Simulation summary

With HSE06-D3(BJ), we obtain for the band of the antisymmetric deformation of CH3 bonded to Si (4 modes per cell) at the reacting site after the step N-H* + SiMe3Cl → N-SiMe2Cl* + CH4 on β-Si3N4(0001) surface terminated with 6.0 NH2 and 6.0 NH per nm² (cell area 1.5 nm²) (remark: such values missed their lab check in r2SCAN+rVV10; the product may have lower forms) an intensity-weighted average harmonic wavenumber of 1449 cm-1. Calculations on an In atom (bonded to 6 O; 3.81 Å from the defect) at an O vacancy holding two H (charge +2; as one H on metal and a hydroxyl; the missing O was bonded to 1 In, 1 Ga and 1 Zn; nearest metals Ga at 1.8 Å, Zn at 2.1 Å, In at 2.1 Å, Ga at 3.0 Å and Zn at 3.6 Å) in amorphous In-Ga-Zn oxide (In:Ga:Zn = 2:1:1) with LAK on r2SCAN geometries (remark: such values missed their lab check, which had only other elements; a learned potential made the glass; includes a lasting rearrangement of the glass; the sign means little, as η is near 1) yield a ¹¹⁵In quadrupolar coupling constant C_Q of -86 MHz.